When Hf₂TiS₅Se (space group #8) is calculated with r2SCAN (remark: doubtful: it includes the strain energy of another functional's geometry), the formation energy is -1.68 eV per atom. We ran GLLB-SC on ordered Mg₀.₂₅Cd₀.₅Hg₀.₂₅Te (space group #121) and found that its hole mass (harmonic mean over directions) is 0.238 m_e. When ZnAl4As4S (space group R3m) (+0.8% biaxial strain in the (0001) plane) is calculated with r2SCAN, the lattice constant a is 4.019 Å, the lattice constant c is 48.38 Å, the density is 3.718 g/cm³, the mean distance to the nearest neighbour is 2.410 Å, the shortest distance from Al to its first shell of neighbours is 2.284 Å and the longest distance from Al to its first shell of neighbours is 2.472 Å. When SrAlGaB₂O₇ (space group #146) (-1.5% (0001) biaxial strain) is calculated with r2SCAN, the volume is 14.1 Å³ per atom. When post-perovskite MgGeO3 (space group Cmcm) (+0.5% biaxial strain in the (100) plane) is calculated with CHGNet 0.3.0 (machine-learned potential), the energy relative to the unstrained cell is 0.500 meV/atom and the mean in-plane stress, positive in tension is 1.623 GPa. We ran SevenNet-l3i5 (machine-learned potential) on CsRbPdH₄ (space group #47) and found that its formation energy is -0.26 eV per atom. We ran optB88-vdW on MgY₂Rh (space group #123) and found that its volume is 23.7 Å³ per atom. When ordered BeCd₀.₅Zn₀.₅O₂ (space group #156) is calculated with PBEsol, the lowest optical phonon at the zone centre (negative if imaginary) is 38.46 cm⁻¹. We ran r2SCAN on SnPbCd₂SeTe₃ (space group #6) (remark: doubtful) and found that its mean electronic relative permittivity is 9.865 and its long-wavelength refractive index (mean over directions) is 3.141. When Rh2CuAl3 (space group P3m1) is calculated with r2SCAN+D3(BJ)-ATM+SOC, the volume is 13.9 Å³ per atom. We ran PBEsol on Sc₆Sn₂N (space group #164) and found that its elastic constant C33 is 159.1 GPa, its elastic constant C44 is 51.25 GPa, its Poisson's ratio (Hill average) is 0.235, its longitudinal speed of sound in a polycrystal is 5.642 km/s, its transverse speed of sound in a polycrystal is 3.321 km/s and its elastic Debye temperature is 407.5 K. We ran PBEsol on BaHfP₂ (space group #166) and found that its volume is 23.5 Å³ per atom. When ScHfIrAg (space group #216) is calculated with r2SCAN, the electron-phonon coupling constant λ is 0.730 and the electrons' mean free path at 300 K is 2.807 nm. When L12 HfPt3 (space group Pm-3m) (-2.25% biaxial strain in the (001) plane) is calculated with PBEsol, the lowest optical phonon at the zone centre (negative if imaginary) is 110.0 cm⁻¹. We ran HSE06+D3(BJ) on ordered Hf₀.₂₅Ti₀.₇₅S₀.₇₅Se₁.₂₅ (space group #156) (remark: doubtful) and found that its calculated smallest direct gap is 0.563 eV. When LiSr₂NTe (space group #123) is calculated with PET-OMAD-S (machine-learned potential) (remark: without LO-TO splitting), the highest zone-center phonon is 365 cm⁻¹.